Calculated properties

Formula & Space group & System & Theory & Remark & Result \\
\hline
hydroxylated α-cristobalite SiO$_{2}$(101) (single silanols, 4.9 OH/nm²) & - & reaction O-SiHCl2* + H2O2 → O-SiHCl(OOH)* + HCl (co-reactant's ligand exchange; following O-H* + SiHCl3 → O-SiHCl2* + HCl; the grafted Si is bonded to one O of the surface), 1.63 nm² cell & transition-state theory on HSE06-D3(BJ)//r²SCAN+rVV10 with a CCSD(T) cluster correction & r2SCAN+rVV10 missed its lab check on barriers; a higher saddle may lie on the way & log_10 r for barrier crossing from the gas phase (r in s⁻¹ per unoccupied site, p = 1 Torr, T = 100 °C) -2.8; log_10 r for barrier crossing from the gas phase (r in s⁻¹ per unoccupied site, p = 1 Torr, T = 200 °C) -2.3; log_10 r for barrier crossing from the gas phase (r in s⁻¹ per unoccupied site, p = 1 Torr, T = 300 °C) -2.0; log_10 r for barrier crossing from the gas phase (r in s⁻¹ per unoccupied site, p = 1 Torr, T = 400 °C) -1.8; common logarithm of the rate coefficient in s⁻¹ for reaction from the adsorbed state at T = 100 °C 1.7; common logarithm of the rate coefficient in s⁻¹ for reaction from the adsorbed state at T = 200 °C 3.6 \\
In$_{2}$O$_{3}$ in the amorphous phase & - & O atom (bonded to 4 In at 2.14 to 2.24 Å), defect-free, quenched sample 7 & r²SCAN with semicore states & such values missed their lab check; a learned potential made the glass; the sign means little, as η is near 1 & ¹⁷O quadrupole coupling constant (C_Q) -1.63 MHz \\
chlorinated monoclinic HfO$_{2}$($\bar{1}$11) surface at a Cl coverage of 9.2 nm⁻² & - & ligand transfer Cl* + HI → I* + HCl, which hands I to a top Hf atom (originally bonded to 4 O and 3 Cl), 1.31 nm² cell & r²SCAN+rVV10 & this method missed its lab check on barriers; a lower path may exist; includes the strain of a crowded layer; the saddle may be that of another motion & activation barrier relative to the adsorbed state 1.58 eV; saddle-point energy relative to the separated reactants 1.32 eV \\
formation of RhH$_{2}$(CH$_{3}$O)(CO)$_{3}$ from RhH(CO)$_{3}$ and CH$_{3}$OH by gas-phase oxidative addition & - & - & ωB97X-D3(BJ) & - & charge on the rhodium centre in the product by Hirshfeld partitioning 0.30 e \\
Si on Al's site near the interface of Al2O3 on Si(001) & - & 3.6 Å into the amorphous Al2O3 from interface 2, the lower (001) face of Si against Al2O3, at a site bonded to 4 O & HISS & one site in one model; shallow levels aren't counted; includes a wider rearrangement of the stack & most stable charge state over the full Si bandgap 1 e \\
InGaZnO$_{4}$ & #10 & $\mathrm{Sn_{Ga}}$–$\mathrm{F_{i}}$ pair, with its cations ordered, net spin 1 μB at charge +1 and 0 μB at charge 0 & hybrid DFT (HSE06) & from an extrapolated curve; such values missed their lab check & lattice relaxation energy in charge state +1, starting from the relaxed structure of charge state 0 1.31 eV \\
the reaction Al(CH3)2Cl* → Al(CH3)Cl* + CH3* on Al/Sc-terminated Al3Sc(111) precovered with 2.5 (MeCp) per nm² & - & 2.03 nm² cell & RPBE//rev-vdW-DF2 & the surface itself rearranges; the layer rearranges into a higher form than its reference, and a lower one may exist; may include a further rebuilding of the surface; the reactant is unbound in this method, so this means little & reaction barrier measured from the adsorbed reactant 0.62 eV \\
bare zinc-blende ZnS(110) & - & C atom (bonded to 2 H, C and S) of intact adsorbed EtSH, coverage 0.82 per nm² & HSE06 ΔSCF on r²SCAN+rVV10 geometries & not checked against measurements & C 1s binding energy shift referenced to C bonded to 2 H, C and S in gaseous ethanethiol -0.40 eV \\
GaN(0001), with three Cl for every four top Ga atoms & - & one impact of a neutral 15 eV Ar atom, incident along the normal, aimed at a point 0.1 Å from the highest atom, which is Cl, on a line that passes 0.13 Å from Cl 2.1 Å above the top and 0.40 Å from Ga at the top, slab at 0 K & r²SCAN molecular dynamics & not checked against measurements; the total energy wasn't well conserved; one trajectory, not a mean & E$_{kin}$(reflected Ar) 2.03 eV; reflected Ar energy as a percentage of its incident energy 13.6 % \\
stibnite Sb2S3 & Pnma & interstitial Si & hybrid DFT (HSE06) & - & nearest-neighbour distance d$_{NN}$ of Si (neighbour: S), charge +4 2.08 Å; nearest-neighbour distance d$_{NN}$ of Si (neighbour: S), charge +2 2.10 Å; nearest-neighbour distance d$_{NN}$ of Si (neighbour: S), charge 0 2.11 Å \\
ordered Hf$_{0.5}$Zr$_{0.5}$O$_{2}$ & #7 & $\mathrm{Ga_{Hf}}$–$\mathrm{La_{Hf}}$ pair, polar orthorhombic phase, Hf and Zr in alternate (001) planes, charge -1, spin 1/2, about C1 symmetry, nucleus: O with 1 Ga at 1.93 Å, 1 O at 2.09 Å, 1 Zr at 2.13 Å and 1 La at 2.44 Å, 2.09 Å from the atom with the most spin & DD-PBE0 on HSE06 geometries & this charge is never the stable one; the sign means little, as η is near 1 & ¹⁷O quadrupolar coupling constant C$_{Q}$ 6.32 MHz \\
NbAl$_{3}$ & #139 & vacancy-mediated Pd diffusion, on Al's site, paired with a vacancy of Al & DFT (r2SCAN) & - & Bader charge on Pd in the most stable configuration -2.08 e; m_Pd, lowest-energy state 0 Bohr magnetons; defect relaxation volume in the ground state -1.0 Å^3; closest Pd-Al contact in the lowest-energy structure 2.64 Å; closest Pd-Nb contact in the lowest-energy structure 2.94 Å \\